Q: What does PET-OMAD-S (machine-learned potential) give for BaAs3 (C2/m) (-0.8% isotropic strain within the (001) plane)?
A: The energy relative to the unstrained cell is 0.813 meV/atom and the mean in-plane stress, positive in tension is -0.605 GPa.

Q: What does r2SCAN give for CuIn3Sb2S2 (P-4m2)?
A: The volume is 28 Å³ per atom.

Q: What does r2SCAN give for AgMnO2 (C2/m) (+2% isotropic strain within the (100) plane) (remark: not the ground state)?
A: The lattice constant a is 5.515 Å, the lattice constant b is 2.954 Å, the lattice constant c is 6.473 Å, the density is 6.364 g/cm³, the mean distance to the nearest neighbour is 1.987 Å and the shortest distance from O to its first shell of neighbours is 1.948 Å.

Q: What does r2SCAN+D3(BJ) give for Na2AgAsSe4 (I-4)?
A: The lowest optical phonon at the zone centre (negative if imaginary) is 13.49 cm⁻¹.

Q: What does r2SCAN give for ZrVCu (Imma) (at the lattice parameters of ZrVIr)?
A: The mean distance to the nearest neighbour is 2.676 Å and the mean distance from the Cu site to its 12 nearest neighbours is 2.819 Å.

Task: estimate the PBEsol result for TiTaW2 (F-43m).
Answer: elastic Debye temperature 303.6 K

Task: estimate the HSE06 result for InSbO3 (R3m).
Answer: theoretical smallest direct gap 4.970 eV and hole mass (harmonic mean over directions) 1.936 m_e

Task: estimate the r2SCAN result for RhRu2Al3 (P4/mmm).
Answer: density of states within about 0.2 eV of the Fermi level 0.571 states/eV per atom, Drude plasma energy (mean over directions) 6.479 eV, Drude plasma energy (in the basal plane) 6.778 eV, Drude plasma energy (along c) 5.836 eV, resistivity times mean free path, ρλ (mean over directions) 8.147 10⁻¹⁶ Ω m² and resistivity times mean free path, ρλ (in the basal plane) 7.361 10⁻¹⁶ Ω m²

Q: What does LDA give for Y3Co2Ga (P4/mmm) (on the lattice of Sc3Co2Ga)?
A: The density of states within about 0.2 eV of the Fermi level is 0.614 states/eV per atom.

Q: What does PET-MAD-S 1.6 (machine-learned potential) give for BaAgGaGe2 (I-4m2)?
A: The bulk modulus is 55 GPa.

Q: What does PBEsol give for Cu2TlBSe4 (I-4)?
A: The energy of formation is -0.1 eV per atom.

Q: What does PET-MAD-S 1.6 (machine-learned potential) give for MgZn2S2Se (I-4m2)?
A: The volume is 22 Å³ per atom.